We ran HSE06 on r2SCAN geometries on an O atom (bonded to 1 Ga and 3 Zn; 3.10 Å from the defect) at interstitial H (charge +1; as a hydroxyl; nearest metals Zn at 2.5 Å, Zn at 2.5 Å, In at 2.6 Å, Zn at 2.7 Å and Ga at 3.1 Å) in amorphous-phase InGaZnO₄ (remark: such values missed their lab check; a learned potential made the glass; includes a lasting rearrangement of the glass) and found that its quadrupole coupling C_Q of ¹⁷O is 2.72 MHz. We ran HSE06 on r2SCAN geometries on an O atom (bonded to 3 In at 2.09 to 2.21 Å) in amorphous-phase In₂O₃ (pristine structure from quench run 3) (remark: such values missed their lab check; a learned potential made the glass) and found that its quadrupole coupling C_Q of ¹⁷O is 6.71 MHz. We ran HSE06 on r2SCAN geometries on an O atom (bonded to 1 In and 3 Ga; to 3 Ga without the defect; 3.74 Å from the defect) at an O vacancy (charge 0; the missing O was bonded to 1 In and 2 Ga; nearest metals Ga at 1.4 Å, Ga at 2.0 Å, In at 2.1 Å, Ga at 3.4 Å and Ga at 3.4 Å) in amorphous In-Ga oxide (In:Ga = 1:2) (remark: such values missed their lab check; a learned potential made the glass) and found that its quadrupole coupling C_Q of ¹⁷O is 2.52 MHz. We ran r2SCAN with semicore states on an O atom (bonded to 3 In and 1 Zn at 2.07 to 2.24 Å) in amorphous In-Ga-Zn oxide (In:Ga:Zn = 2:1:3) (defect-free, quenched sample 1) (remark: such values missed their lab check; a learned potential made the glass) and found that its quadrupole coupling C_Q of ¹⁷O is 3.03 MHz. When an O atom (bonded to 2 Ga and 2 Zn; 2.80 Å from the defect) at interstitial H (charge +1; as a hydroxyl; nearest metals Zn at 2.3 Å, Ga at 2.4 Å, Ga at 2.8 Å, Zn at 3.0 Å and Zn at 3.1 Å) in amorphous gallium zinc oxide with an atomic Ga:Zn ratio of 1:2 is calculated with LAK on r2SCAN geometries (remark: such values missed their lab check; a learned potential made the glass; includes a lasting rearrangement of the glass), the quadrupole coupling C_Q of ¹⁷O is -2.52 MHz. When an O atom (bonded to 1 Ga and 2 Zn at 1.84 to 1.95 Å) in In-Ga-Zn oxide (amorphous, 2:2:1 metal atomic ratio) (pristine structure from quench run 5) is calculated with LAK on r2SCAN geometries (remark: such values missed their lab check; a learned potential made the glass; the sign means little, as η is near 1), the quadrupole coupling C_Q of ¹⁷O is -3.31 MHz. When an O atom (bonded to 1 In, 2 Ga and 1 Zn; to 1 In, 1 Ga and 1 Zn without the defect; 3.21 Å from the defect) at an O vacancy holding one H (charge -1; as H on metal; the missing O was bonded to 1 In and 3 Zn; nearest metals Ga at 1.5 Å, In at 1.8 Å, Zn at 2.5 Å, Zn at 2.6 Å and Zn at 3.3 Å) in amorphous In-Ga-Zn oxide (In:Ga:Zn = 1:1:4) is calculated with LAK on r2SCAN geometries (remark: such values missed their lab check; a learned potential made the glass; metals trap two of the electrons, and in HSE06 such forms are almost never as stable as charge +1), the quadrupole coupling C_Q of ¹⁷O is 3.00 MHz. We ran LAK on r2SCAN geometries on an O atom (bonded to 2 In and 1 Ga at 1.93 to 2.18 Å) in amorphous indium gallium oxide with an atomic In:Ga ratio of 3:1 (pristine structure from quench run 4) (remark: such values missed their lab check; a learned potential made the glass) and found that its quadrupole coupling C_Q of ¹⁷O is 3.41 MHz.